Calculated properties

PtMoS$_{4}$ (#10) (under 2 GPa) was studied in r2SCAN+rVV10, where its D(E) averaged from about 0.2 eV below to about 0.2 eV above E$_{F}$ equals 0.530 states/eV per atom. Within PW91, L12 ZrIr$_{3}$ (+0.5% (001) biaxial strain) is found to have a D(E) averaged from about 0.2 eV below to about 0.2 eV above E$_{F}$ of 0.714 states/eV per atom and an average Fermi velocity of 4.997 10⁵ m/s. Within rev-vdW-DF2, SnGe$_{3}$Te$_{4}$ (#6) (-3% (001) biaxial strain, out-of-plane dimension fixed) (remark: doubtful) is found to have a D(E) averaged from about 0.2 eV below to about 0.2 eV above E$_{F}$ of 0.100 states/eV per atom. TaNb$_{3}$As$_{2}$N$_{2}$ (#8) was studied in r2SCAN+rVV10, where its D(E) averaged from about 0.2 eV below to about 0.2 eV above E$_{F}$ equals 0.158 states/eV per atom. PbHfH$_{6}$ (#12) (using the CaHfH$_{6}$ cell parameters) was studied in GGA-PBEsol, where its D(E) averaged from about 0.2 eV below to about 0.2 eV above E$_{F}$ equals 0.098 states/eV per atom. Within LDA, NbTi (#221) is found to have a D(E) averaged from about 0.2 eV below to about 0.2 eV above E$_{F}$ of 1.820 states/eV per atom and an average Fermi velocity of 4.171 10⁵ m/s. LaPdSn (#216) was studied in r2SCAN+rVV10, where its D(E) averaged from about 0.2 eV below to about 0.2 eV above E$_{F}$ equals 1.703 states/eV per atom and its average Fermi velocity equals 1.936 10⁵ m/s. Within GGA-PBEsol, NbTa$_{2}$ (#164) (using the NbW$_{2}$ cell parameters) is found to have a D(E) averaged from about 0.2 eV below to about 0.2 eV above E$_{F}$ of 1.194 states/eV per atom. Li$_{3}$Al$_{2}$ (#166) (+3.6% (11-20) biaxial strain, out-of-plane dimension fixed) was studied in r2SCAN+D3(BJ), where its D(E) averaged from about 0.2 eV below to about 0.2 eV above E$_{F}$ equals 0.189 states/eV per atom. Within LDA, Hf$_{4}$Zr$_{3}$Mn (#25) is found to have a D(E) averaged from about 0.2 eV below to about 0.2 eV above E$_{F}$ of 1.064 states/eV per atom, a degree of spin polarisation around E$_{F}$ of 4.86 % and a max. atomic spin moment m$_{s}$ of 3.086 μB. Co$_{3}$Fe (#221) was studied in r2SCAN+rVV10, where its D(E) averaged from about 0.2 eV below to about 0.2 eV above E$_{F}$ equals 0.568 states/eV per atom, its average Fermi velocity equals 5.194 10⁵ m/s, its degree of spin polarisation around E$_{F}$ equals -58.51 % and its max. atomic spin moment m$_{s}$ equals 2.811 μB. ZrW3Si4 (Pmm2) was studied in SCAN, where its D(E) averaged from about 0.2 eV below to about 0.2 eV above E$_{F}$ equals 0.398 states/eV per atom.